Relaxed structures from a DFT study of an O vacancy near the interface of monoclinic HfO2(001) on amorphous SiO2

They can include metastable forms and reference structures, such as a clean host or a free molecule. Learned potentials proposed many of the starting structures, and made any amorphous part.

A reaction's end (HHf50O177Si39, charge +1), relaxed in r2SCAN:
267
Lattice="11.4649 0 0 0.1224 11.5557 0 0 0 26.6217" pbc="T T T"
O 0.538 4.04 0.032
O 10.477 1.824 0.064
O 2.852 8.611 0.103
O 8.03 8.885 0.116
O 3.438 11.297 0.065
O 1.102 6.696 0.175
O 6.093 4.166 0.276
O 2.78 2.266 0.519
O 0.526 9.246 0.466
O 7.455 0.27 0.601
O 9.714 5.357 0.594
O 5.536 7.02 0.726
Hf 5.678 11.414 0.673
Hf 3.631 6.787 0.94
Hf 9.976 9.183 0.968
Hf 0.775 2.19 1.188
Hf 7.729 4.555 1.151
Hf 9.088 0.881 1.395
Hf 4.707 3.191 1.377
H 9.866 6.773 1.379
Hf 2.417 10.089 1.549
Hf 0.226 5.465 1.567
O 1.172 0.278 1.746
O 3.604 4.918 1.746
Hf 6.862 8.021 1.696
O 8.3 2.758 1.761
O 10.521 7.309 1.915
O 5.884 9.747 1.893
O 10.111 10.723 2.342
O 5.477 1.453 2.354
O 7.796 6.185 2.448
O 0.957 3.728 2.524
O 3.314 8.35 2.563
O 10.816 1.749 2.723
O 8.649 8.682 2.748
O 6.298 4.06 2.792
O 1.662 6.278 2.818
O 3.858 10.964 2.757
O 3.573 2.875 3.246
O 1.235 9.725 3.24
O 8.147 0.603 3.276
O 10.408 5.15 3.257
O 5.908 7.588 3.478
Hf 0.228 0.015 3.653
Hf 7.13 2.342 3.684
Hf 2.63 4.628 3.711
Hf 9.464 6.962 3.805
Hf 4.844 9.361 3.752
Hf 3.986 1.062 4.029
Hf 1.794 7.932 4.131
Hf 8.652 10.341 4.101
Hf 10.863 3.36 4.161
Hf 6.314 5.691 4.174
O 1.942 0.793 4.385
O 8.857 3.062 4.487
O 4.326 5.412 4.468
O 11.221 7.611 4.494
O 6.66 10.036 4.458
O 5.877 1.333 5.025
O 10.545 10.564 5.013
O 1.318 3.649 5.096
O 8.225 5.927 5.123
O 3.666 8.261 5.158
O 11.16 1.474 5.329
O 4.381 10.74 5.338
O 6.602 3.794 5.373
O 2.068 6.094 5.41
O 8.951 8.384 5.394
O 3.599 2.04 5.901
O 1.369 8.974 5.904
O 8.282 11.303 5.926
O 10.5 4.374 5.967
O 5.963 6.595 6.051
Hf 1.596 1.741 6.293
Hf 10.86 8.63 6.345
Hf 6.279 10.966 6.311
Hf 8.482 4.05 6.363
Hf 3.932 6.364 6.392
Hf 9.911 0.423 6.714
Hf 5.32 2.753 6.724
Hf 0.78 5.064 6.796
Hf 7.695 7.353 6.822
Hf 3.112 9.659 6.752
O 2.138 11.448 7.029
O 8.968 2.233 7.123
O 4.367 4.536 7.132
O 6.717 9.131 7.106
O 11.309 6.857 7.204
O 10.887 10.276 7.625
O 6.212 1.047 7.654
O 1.659 3.347 7.707
O 8.576 5.649 7.771
O 4.008 7.957 7.769
O 0.101 1.29 7.946
O 4.779 10.521 7.931
O 7.018 3.622 7.994
O 2.446 5.918 8.039
O 9.357 8.193 8.042
O 8.832 0.081 8.517
O 4.283 2.435 8.54
O 2.007 9.3 8.501
O 11.168 4.714 8.622
O 6.67 7.037 8.693
Hf 7.913 1.871 8.916
Hf 1.09 11.117 8.884
Hf 3.325 4.212 8.987
Hf 5.663 8.812 8.961
Hf 10.23 6.515 9.081
Hf 4.701 0.601 9.296
Hf 0.164 2.896 9.382
Hf 9.379 9.831 9.369
Hf 7.104 5.204 9.454
Hf 2.496 7.558 9.468
O 2.705 0.256 9.665
O 7.391 9.535 9.731
O 9.639 2.442 9.862
O 5.097 4.891 9.863
O 0.53 7.106 9.914
O 11.262 10.133 10.196
O 6.594 0.841 10.252
O 2.031 3.176 10.305
O 8.975 5.373 10.398
O 4.436 7.735 10.397
O 0.462 0.995 10.548
O 7.335 3.291 10.541
O 5.134 10.235 10.517
O 2.834 5.604 10.64
O 9.692 7.914 10.735
O 4.318 1.614 11.078
O 2.113 8.838 11.11
O 8.97 10.955 11.139
O 11.257 3.861 11.264
Hf 2.312 1.21 11.543
O 6.721 6.108 11.525
Hf 9.219 3.62 11.604
Hf 4.711 5.914 11.646
Hf 7.061 10.458 11.616
Hf 0.114 8.242 11.722
Hf 6.133 2.191 11.807
Hf 10.756 11.535 11.84
Hf 3.858 9.464 11.914
Hf 1.557 4.589 12.049
Hf 8.413 7.027 12.405
O 7.526 8.757 12.38
O 3.024 11.139 12.352
O 5.009 3.849 12.494
O 1.466 6.869 12.571
O 11.003 9.829 12.706
O 9.642 1.656 12.795
O 7.215 0.664 12.882
O 2.544 2.886 12.858
O 4.009 7.705 13.009
O 0.703 0.656 13.149
O 7.611 3.068 13.057
O 9.354 4.936 13.096
O 5.458 10.504 13.09
O 10.488 7.067 13.186
O 3.288 5.388 13.28
O 4.779 1.589 13.62
Si 4.002 3.098 13.561
Si 2.714 6.88 13.602
Si 8.255 1.7 13.657
O 0.476 4.776 13.668
Si 10.586 5.577 13.958
Si 5.035 0.036 14.257
O 1.597 9.818 14.268
O 8.081 6.932 14.378
Si 0.841 11.292 14.474
O 10.79 11.039 15.048
O 3.901 3.535 15.067
O 2.285 7.397 15.075
O 3.932 11.012 15.094
O 8.213 1.663 15.278
O 6.151 0.228 15.394
Si 1.591 8.792 15.542
O 8.94 9.144 15.537
O 10.393 5.369 15.553
O 1.536 0.411 15.72
Si 8.238 7.682 15.785
O 11.502 8.645 15.943
Si 10.337 9.792 15.998
Si 6.9 1.37 16.243
Si 2.905 11.107 16.324
O 6.005 2.722 16.429
O 6.782 7.84 16.444
Si 4.618 3.574 16.503
O 2.426 9.587 16.695
O 4.817 5.141 16.821
O 9.083 6.948 16.989
Si 10.277 5.866 17.09
O 3.535 2.95 17.515
O 0.212 6.541 17.546
O 10.224 10.345 17.495
O 3.424 0.302 17.589
O 7.215 0.774 17.711
O 4.589 7.697 17.689
Si 6.096 8.314 17.812
O 6.317 9.904 17.876
Si 4.24 6.132 17.972
O 2.663 5.949 18.159
O 10.012 4.728 18.258
Si 3.081 1.679 18.384
O 1.504 1.694 18.704
Si 7.034 11.079 18.727
Si 1.238 6.357 18.774
Si 10.063 10.586 19.071
O 6.677 7.715 19.221
O 5.022 5.667 19.309
O 8.468 10.678 19.387
O 10.738 0.373 19.464
O 1.372 7.73 19.599
O 3.975 1.731 19.713
Si 10.722 4.399 19.715
O 0.666 5.199 19.746
Si 0.383 1.472 19.857
O 10.76 9.372 19.898
O 5.95 11.386 19.885
O 11.023 2.844 19.988
Si 6.18 6.457 20.106
O 7.431 5.497 20.398
Si 0.745 8.916 20.468
O 1.82 10.14 20.451
Si 4.817 0.782 20.702
O 9.829 4.862 20.991
O 1.179 1.012 21.221
O 5.826 1.707 21.546
O 5.504 6.846 21.543
Si 8.361 4.997 21.619
Si 2.191 11.245 21.591
O 3.798 11.544 21.577
O 5.25 4.209 22.004
O 0.568 8.457 22.022
O 7.769 3.558 22.155
Si 6.259 2.999 22.383
Si 5.053 5.707 22.6
O 8.32 6.104 22.829
O 1.699 10.598 23.028
O 3.547 5.829 23.116
Si 0.75 9.301 23.383
O 6.066 2.499 23.926
O 5.979 5.804 23.93
O 10.76 9.748 23.936
Si 7.401 6.509 24.117
O 10.161 0.687 24.261
O 7.173 8.096 24.34
O 11.197 3.013 24.395
O 1.67 4.715 24.359
O 8.268 10.41 24.456
O 3.535 1.416 24.574
Si 3.192 5.174 24.558
O 1.325 8.367 24.579
Si 9.806 10.764 24.723
O 10.674 5.552 24.807
Si 4.799 2.434 24.898
O 4.088 3.874 24.951
Si 0.285 4.392 25.05
Si 11.085 1.623 25.16
Si 7.3 9.401 25.291
O 8.119 5.928 25.473
O 1.121 1.09 25.654
O 3.427 6.221 25.72
O 5.964 10.16 25.742
Si 9.712 6.414 25.833
Si 2.761 1.079 25.957
Si 1.375 8.167 26.173
O 9.977 10.774 26.346
O 5.204 1.816 26.368

A reaction's end (HHf50O177Si39, charge +1), relaxed in r2SCAN:
267
Lattice="11.4649 0 0 0.1224 11.5557 0 0 0 26.6217" pbc="T T T"
O 10.479 1.796 0.109
O 0.49 4.093 0.076
O 2.914 8.658 0.087
O 3.434 11.35 0.082
O 1.16 6.749 0.205
O 6.214 4.191 0.32
O 2.788 2.318 0.535
O 9.595 5.339 0.513
O 0.598 9.295 0.456
O 7.453 0.19 0.632
O 5.47 7 0.75
Hf 5.66 11.446 0.72
Hf 3.559 6.778 0.981
Hf 10.12 9.041 1.045
Hf 0.779 2.232 1.219
Hf 7.811 4.484 1.281
Hf 9.11 0.781 1.41
Hf 4.764 3.216 1.398
Hf 2.432 10.116 1.549
Hf 0.138 5.567 1.594
O 1.189 0.306 1.761
O 8.314 2.655 1.818
O 3.639 4.903 1.759
Hf 6.778 7.962 1.758
O 5.865 9.72 1.852
O 10.681 7.371 2.016
O 5.489 1.435 2.356
O 10.157 10.676 2.377
O 7.744 6.161 2.505
O 0.922 3.769 2.551
O 3.3 8.362 2.564
O 10.823 1.738 2.744
O 8.619 8.671 2.653
O 6.308 3.998 2.845
O 1.698 6.268 2.808
O 3.883 10.975 2.756
O 3.577 2.863 3.239
O 10.321 5.111 3.221
O 1.248 9.73 3.246
O 8.16 0.541 3.289
O 5.864 7.57 3.503
Hf 0.233 0.01 3.666
Hf 7.162 2.282 3.711
Hf 2.628 4.615 3.712
Hf 9.494 6.962 3.721
Hf 4.823 9.363 3.764
Hf 3.985 1.067 4.041
Hf 1.776 7.928 4.133
Hf 8.666 10.288 4.112
Hf 10.873 3.345 4.169
Hf 6.328 5.653 4.211
O 1.953 0.785 4.401
O 6.654 10.018 4.444
O 8.866 3.035 4.509
O 4.33 5.384 4.484
O 11.232 7.543 4.561
O 5.878 1.312 5.037
O 10.554 10.553 5.031
O 1.325 3.634 5.104
O 8.241 5.926 5.13
O 3.654 8.254 5.156
O 11.166 1.468 5.34
O 8.951 8.386 5.347
O 4.377 10.73 5.344
O 6.616 3.783 5.401
O 2.072 6.081 5.413
O 3.606 2.041 5.909
O 1.365 8.973 5.909
O 8.284 11.283 5.923
O 10.51 4.377 5.962
O 5.964 6.584 6.06
Hf 1.601 1.735 6.304
Hf 10.857 8.612 6.348
Hf 6.281 10.953 6.311
Hf 8.496 4.049 6.373
Hf 3.931 6.35 6.394
Hf 9.912 0.411 6.72
Hf 5.327 2.745 6.739
Hf 0.784 5.061 6.803
Hf 7.708 7.34 6.807
Hf 3.109 9.649 6.757
O 2.145 11.441 7.039
O 8.977 2.226 7.132
O 4.376 4.529 7.146
O 6.719 9.116 7.095
O 11.326 6.854 7.235
O 10.889 10.268 7.637
O 6.216 1.034 7.66
O 1.661 3.343 7.715
O 8.585 5.643 7.78
O 4.009 7.948 7.768
O 4.785 10.511 7.932
O 0.105 1.282 7.951
O 7.026 3.614 8.007
O 2.452 5.908 8.045
O 9.355 8.188 8.022
O 8.833 0.073 8.517
O 4.287 2.425 8.548
O 2.007 9.29 8.505
O 11.163 4.703 8.626
O 6.676 7.028 8.687
Hf 7.919 1.864 8.922
Hf 1.092 11.108 8.888
Hf 3.329 4.204 8.994
Hf 5.67 8.799 8.955
Hf 10.235 6.51 9.083
Hf 4.706 0.589 9.3
Hf 0.166 2.888 9.387
Hf 9.384 9.822 9.367
Hf 7.106 5.199 9.459
Hf 2.499 7.549 9.471
O 2.71 0.245 9.67
O 7.395 9.533 9.723
O 9.642 2.431 9.873
O 5.099 4.882 9.87
O 0.535 7.092 9.926
O 11.266 10.123 10.203
O 6.596 0.834 10.258
O 2.032 3.169 10.309
O 8.975 5.374 10.411
O 4.439 7.727 10.396
O 0.465 0.986 10.549
O 5.139 10.226 10.517
O 7.34 3.285 10.55
O 2.836 5.598 10.647
O 9.693 7.919 10.719
O 4.321 1.608 11.08
O 2.118 8.834 11.111
O 8.972 10.952 11.135
O 11.259 3.855 11.269
Hf 2.316 1.202 11.544
O 6.719 6.102 11.523
Hf 9.22 3.613 11.612
Hf 7.064 10.456 11.612
Hf 4.711 5.908 11.651
Hf 0.118 8.245 11.718
Hf 6.134 2.187 11.812
Hf 10.755 11.531 11.841
Hf 3.864 9.458 11.913
Hf 1.559 4.584 12.05
Hf 8.413 7.02 12.389
O 7.529 8.751 12.367
O 3.03 11.133 12.356
O 5.009 3.845 12.502
O 1.467 6.873 12.579
O 11.002 9.827 12.71
O 9.642 1.65 12.803
O 7.217 0.657 12.887
O 2.542 2.88 12.858
O 4.013 7.699 13.009
O 0.705 0.657 13.146
O 7.61 3.062 13.066
O 9.354 4.93 13.102
O 5.463 10.497 13.094
O 10.483 7.065 13.168
O 3.286 5.385 13.288
O 4.78 1.582 13.619
Si 3.999 3.088 13.562
Si 2.717 6.88 13.605
Si 8.254 1.694 13.664
O 0.477 4.775 13.667
Si 10.59 5.582 13.947
Si 5.035 0.031 14.257
O 1.601 9.826 14.268
O 8.062 6.927 14.359
Si 0.84 11.296 14.472
O 10.789 11.042 15.046
O 3.885 3.509 15.072
O 2.294 7.405 15.079
O 3.929 11.01 15.093
O 8.209 1.66 15.286
O 6.144 0.231 15.401
O 10.407 5.406 15.545
Si 1.593 8.799 15.54
O 8.941 9.133 15.516
O 1.534 0.421 15.717
Si 8.21 7.685 15.761
O 11.502 8.645 15.927
Si 10.333 9.786 15.982
Si 6.893 1.374 16.249
Si 2.902 11.117 16.322
O 6.004 2.732 16.432
O 6.751 7.881 16.404
Si 4.613 3.58 16.501
O 2.416 9.6 16.699
O 4.797 5.156 16.789
O 9.018 6.928 16.977
Si 10.243 5.882 17.079
O 3.542 2.972 17.536
O 10.207 10.332 17.482
O 3.426 0.319 17.581
O 0.134 6.607 17.584
O 4.556 7.713 17.646
O 7.2 0.779 17.719
Si 6.064 8.324 17.782
Si 4.187 6.152 17.92
O 6.292 9.912 17.887
O 2.603 5.983 18.071
O 10.005 4.704 18.21
Si 3.082 1.69 18.386
O 1.503 1.703 18.697
Si 7.023 11.081 18.734
Si 1.206 6.374 18.761
Si 10.057 10.578 19.057
O 6.634 7.692 19.181
O 4.923 5.683 19.283
O 10.738 0.365 19.442
O 8.463 10.673 19.381
O 1.377 7.716 19.63
O 3.971 1.731 19.719
Si 10.71 4.387 19.668
O 0.659 5.181 19.707
Si 0.375 1.47 19.84
O 10.761 9.367 19.884
O 5.951 11.391 19.905
O 11.005 2.837 19.971
Si 6.116 6.437 20.057
O 7.354 5.442 20.307
Si 0.74 8.917 20.473
O 1.818 10.138 20.459
Si 4.813 0.791 20.714
O 9.793 4.877 20.914
O 1.167 1.017 21.207
Si 8.324 5.024 21.527
O 5.476 6.831 21.509
O 3.665 0 21.588
O 5.824 1.722 21.556
Si 2.179 11.254 21.592
O 5.224 4.209 22.031
O 0.543 8.473 22.03
O 7.757 3.613 22.153
Si 6.259 3.015 22.392
Si 5.045 5.716 22.603
O 8.306 6.228 22.648
O 1.665 10.623 23.029
O 3.551 5.836 23.151
Si 0.727 9.319 23.388
O 6.093 2.51 23.936
O 6.043 5.872 23.88
Si 7.402 6.72 23.902
O 7.005 8.302 24.034
O 10.729 9.729 23.958
O 10.189 0.672 24.321
O 1.689 4.653 24.406
O 8.246 10.516 24.403
O 11.109 3.071 24.458
O 3.556 1.465 24.598
Si 3.198 5.175 24.593
O 1.341 8.393 24.573
O 10.74 5.67 24.843
Si 9.795 10.755 24.765
Si 4.833 2.461 24.92
O 4.156 3.918 24.989
Si 0.275 4.432 25.093
Si 7.128 9.556 25.063
Si 11.076 1.658 25.198
O 8.208 6.413 25.293
O 5.874 10.332 25.63
O 1.132 1.166 25.655
O 3.41 6.242 25.734
Si 9.781 6.497 25.902
Si 2.766 1.137 25.977
H 8.003 7.835 26.068
Si 1.446 8.202 26.163
O 5.24 1.856 26.393
O 9.903 10.667 26.383
O 7.808 8.73 26.475

A reaction's end (HHf50O177Si39, charge +1), relaxed in r2SCAN:
267
Lattice="11.4649 0 0 0.1224 11.5557 0 0 0 26.6217" pbc="T T T"
O 10.494 1.81 0.11
O 0.478 4.078 0.073
O 1.059 6.721 0.134
O 2.867 8.639 0.097
O 8.027 8.827 0.12
O 3.473 11.347 0.08
O 6.436 4.289 0.289
O 0.542 9.264 0.447
O 2.795 2.314 0.542
O 9.591 5.311 0.504
O 7.456 0.249 0.628
O 5.526 7.079 0.656
Hf 5.68 11.415 0.733
Hf 3.645 6.821 0.952
Hf 10.005 9.049 1.038
Hf 0.792 2.229 1.22
Hf 9.137 0.754 1.409
Hf 4.843 3.249 1.416
Hf 7.941 4.461 1.428
Hf 2.415 10.107 1.544
Hf 0.141 5.574 1.578
O 3.725 4.942 1.741
Hf 6.853 7.991 1.712
O 1.187 0.292 1.755
O 8.352 2.605 1.885
O 5.914 9.74 1.918
O 10.603 7.341 1.968
O 5.507 1.445 2.371
O 10.15 10.639 2.391
O 0.931 3.769 2.546
O 7.753 6.182 2.538
O 3.314 8.356 2.553
O 3.886 10.968 2.744
O 10.839 1.721 2.75
O 1.693 6.262 2.79
O 8.626 8.655 2.757
O 6.329 3.983 2.853
O 3.598 2.874 3.197
O 10.277 5.072 3.181
O 1.262 9.723 3.25
O 8.161 0.504 3.302
O 5.848 7.551 3.463
Hf 7.176 2.242 3.735
Hf 2.635 4.615 3.696
Hf 9.501 6.953 3.74
Hf 0.362 11.554 3.669
Hf 4.845 9.351 3.758
Hf 3.991 1.064 4.025
Hf 1.793 7.921 4.128
Hf 8.673 10.274 4.147
Hf 10.88 3.335 4.168
Hf 6.323 5.679 4.213
O 1.959 0.789 4.389
O 8.876 3.014 4.528
O 4.333 5.366 4.493
O 11.247 7.538 4.547
O 6.664 9.982 4.492
O 5.876 1.288 5.047
O 10.566 10.551 5.046
O 1.335 3.635 5.092
O 8.238 5.92 5.142
O 3.662 8.243 5.155
O 11.176 1.466 5.345
O 4.377 10.725 5.34
O 6.623 3.767 5.408
O 2.077 6.077 5.405
O 8.976 8.37 5.392
O 3.61 2.055 5.885
O 10.516 4.387 5.947
O 1.376 8.969 5.902
O 8.287 11.286 5.949
O 5.966 6.597 6.056
Hf 1.612 1.732 6.3
Hf 6.28 10.943 6.323
Hf 8.497 4.044 6.377
Hf 3.933 6.346 6.396
Hf 10.874 8.606 6.357
Hf 9.921 0.409 6.73
Hf 5.33 2.741 6.738
Hf 0.789 5.056 6.798
Hf 7.717 7.335 6.822
Hf 3.117 9.644 6.752
O 2.153 11.439 7.035
O 8.992 2.228 7.147
O 6.731 9.111 7.119
O 4.388 4.529 7.154
O 11.336 6.849 7.239
O 10.894 10.26 7.644
O 6.22 1.034 7.669
O 1.664 3.34 7.706
O 8.589 5.637 7.788
O 4.014 7.945 7.77
O 4.788 10.506 7.935
O 0.113 1.276 7.955
O 7.029 3.609 8.013
O 2.455 5.904 8.044
O 9.365 8.177 8.044
O 8.845 0.071 8.531
O 4.276 2.415 8.539
O 2.008 9.283 8.501
O 11.164 4.695 8.621
O 6.675 7.018 8.695
Hf 7.923 1.86 8.928
Hf 1.097 11.101 8.889
Hf 3.333 4.199 8.994
Hf 5.675 8.794 8.963
Hf 10.241 6.502 9.09
Hf 4.711 0.586 9.302
Hf 0.167 2.883 9.385
Hf 9.388 9.816 9.375
Hf 7.108 5.191 9.465
Hf 2.503 7.547 9.472
O 2.715 0.236 9.671
O 7.399 9.527 9.734
O 9.647 2.425 9.883
O 5.101 4.869 9.879
O 0.54 7.085 9.932
O 11.271 10.119 10.209
O 6.599 0.829 10.265
O 2.031 3.166 10.303
O 8.977 5.372 10.418
O 4.44 7.721 10.401
O 0.468 0.981 10.549
O 5.142 10.222 10.522
O 7.345 3.28 10.555
O 2.839 5.594 10.65
O 9.699 7.914 10.73
O 4.323 1.613 11.075
O 2.122 8.833 11.11
O 8.976 10.944 11.147
O 11.262 3.856 11.268
Hf 2.317 1.198 11.539
O 6.719 6.095 11.527
Hf 9.224 3.609 11.616
Hf 7.066 10.45 11.619
Hf 4.712 5.903 11.657
Hf 0.122 8.243 11.723
Hf 6.136 2.184 11.816
Hf 10.759 11.53 11.843
Hf 3.866 9.455 11.917
Hf 1.558 4.584 12.05
Hf 8.416 7.014 12.387
O 7.525 8.742 12.37
O 3.036 11.133 12.359
O 5.009 3.841 12.514
O 1.471 6.874 12.585
O 11.011 9.827 12.716
O 9.644 1.649 12.811
O 2.539 2.877 12.846
O 7.218 0.657 12.893
O 4.017 7.697 13.014
O 0.71 0.658 13.144
O 7.612 3.062 13.067
O 9.359 4.928 13.106
O 5.466 10.491 13.101
O 10.487 7.065 13.174
O 3.288 5.382 13.296
O 4.777 1.574 13.613
Si 3.991 3.077 13.559
Si 2.72 6.878 13.612
Si 8.255 1.695 13.669
O 0.481 4.775 13.671
Si 10.594 5.582 13.95
Si 5.035 0.028 14.26
O 1.607 9.83 14.271
O 8.063 6.922 14.357
Si 0.844 11.299 14.471
O 10.793 11.046 15.044
O 3.842 3.467 15.074
O 2.299 7.41 15.085
O 3.933 11.007 15.102
O 8.205 1.672 15.291
O 6.142 0.242 15.403
O 10.407 5.408 15.548
Si 1.598 8.804 15.544
O 8.946 9.132 15.509
O 1.536 0.429 15.715
Si 8.208 7.688 15.753
O 11.505 8.649 15.929
Si 10.335 9.789 15.979
Si 6.883 1.391 16.247
Si 2.901 11.126 16.325
O 5.99 2.749 16.421
O 6.745 7.901 16.386
Si 4.59 3.584 16.488
O 4.751 5.173 16.724
O 2.413 9.61 16.707
O 9.003 6.927 16.975
Si 10.231 5.886 17.079
O 10.203 10.337 17.478
O 3.422 0.336 17.582
O 3.541 2.992 17.554
O 0.116 6.617 17.591
O 4.542 7.727 17.613
O 7.183 0.802 17.722
Si 6.047 8.347 17.755
Si 4.17 6.164 17.873
O 6.272 9.934 17.868
O 2.591 6.003 18.069
O 9.995 4.705 18.209
Si 3.075 1.704 18.392
O 1.495 1.712 18.7
Si 7.008 11.094 18.724
Si 1.192 6.383 18.762
Si 10.045 10.585 19.051
O 4.939 5.667 19.208
O 6.612 7.717 19.158
O 10.726 0.372 19.441
O 8.448 10.681 19.366
O 1.358 7.72 19.639
O 3.96 1.738 19.728
Si 10.702 4.391 19.665
O 0.651 5.183 19.705
Si 0.365 1.475 19.842
O 10.742 9.373 19.881
O 5.94 11.396 19.901
O 10.994 2.842 19.976
Si 6.092 6.449 20.01
O 7.339 5.478 20.294
Si 0.719 8.924 20.477
O 1.799 10.143 20.456
Si 4.8 0.787 20.716
O 9.776 4.886 20.907
O 1.157 1.02 21.208
O 5.391 6.834 21.439
Si 8.304 5.036 21.505
O 5.806 1.711 21.573
Si 2.166 11.254 21.591
O 3.775 11.55 21.584
O 5.177 4.206 21.974
O 0.519 8.486 22.034
O 7.718 3.635 22.129
Si 6.223 3.03 22.372
Si 4.952 5.714 22.52
O 8.274 6.237 22.64
O 1.665 10.623 23.029
O 3.478 5.816 23.114
Si 0.73 9.319 23.398
O 5.935 5.906 23.804
O 6.076 2.579 23.932
Si 7.338 6.651 23.887
O 10.754 9.731 24.008
O 10.186 0.67 24.318
O 7.181 8.185 24.282
O 11.159 3.021 24.434
O 1.675 4.662 24.419
O 8.277 10.45 24.521
O 3.581 1.487 24.623
Si 3.175 5.197 24.591
O 1.355 8.379 24.562
O 10.659 5.563 24.798
Si 9.82 10.761 24.81
Si 4.836 2.504 24.942
O 4.157 3.964 25.023
Si 0.262 4.393 25.086
Si 11.094 1.629 25.204
O 8.018 5.896 25.234
Si 7.305 9.434 25.334
O 1.148 1.127 25.661
H 7.37 5.269 25.684
O 3.386 6.282 25.716
Si 9.713 6.415 25.846
O 5.958 10.168 25.779
Si 2.78 1.133 25.991
Si 1.396 8.188 26.159
O 5.283 1.931 26.414
O 9.975 10.751 26.43
